(100)-oriented ZrNiSi2 surface (Pmn21), slab thickness = 7.7 Å by DFT (PBEsol) -> avg. NN distance rNN 2.408 Å, slab thickness d between the centres of the outermost atoms 6.028 Å, shortest interatomic distance 2.279 Å
(010)-oriented CoAuSi2 surface (Pmc21), slab thickness = 18.1 Å by DFT (PBE) -> avg. NN distance rNN 2.332 Å, slab thickness d between the centres of the outermost atoms 16.74 Å, shortest interatomic distance 2.242 Å
HfSeTe (P3m1), two-dimensional structure, N = 4 layers by PBE+D3(BJ) -> avg. NN distance rNN 2.736 Å, thickness excluding van der Waals radii 22.54 Å, mean spacing of neighbouring layers 6.386 Å
Ni2GeSi (P21/m), (010) surface, 6.8 Å film by DFT (PBE) -> avg. NN distance rNN 2.285 Å, slab thickness d between the centres of the outermost atoms 5.286 Å, shortest interatomic distance 2.252 Å
(11-20)-oriented NiFe surface (R-3m), slab thickness = 3.8 Å by DFT (PBE) -> avg. NN distance rNN 2.377 Å, slab thickness d between the centres of the outermost atoms 2.350 Å, shortest interatomic distance 2.309 Å
(010)-oriented nickel monosilicide surface (Pmmn), slab thickness = 6.5 Å by DFT (PBEsol) -> avg. NN distance rNN 2.299 Å, slab thickness d between the centres of the outermost atoms 4.826 Å, shortest interatomic distance 2.261 Å
ordered WSe0.25Te1.75 (Pm), two-dimensional structure, number of layers: 1 by PBE+D3(BJ) -> avg. NN distance rNN 2.716 Å, thickness excluding van der Waals radii 10.82 Å, a 3.442 Å, b lattice parameter 6.186 Å
(100)-oriented LiFeP surface (P4/nmm), slab thickness = 5.5 Å by DFT (PBEsol) (remark: doubtful) -> avg. NN distance rNN 2.301 Å, slab thickness d between the centres of the outermost atoms 3.726 Å, shortest interatomic distance 2.136 Å